Simulation summary

Ba3SnO(100) [Pm-3m]/ZnSnAs2(100) [I-42d] stack by r2SCAN+rVV10 => shortest distance across 3.14 Å, interface dipole -2.25 eV
Ta4AlC3(0001) [P63/mmc]/GdGaO3(110) [Pnma] stack by r2SCAN+rVV10 => shortest distance across 2.04 Å, interface dipole 2.01 eV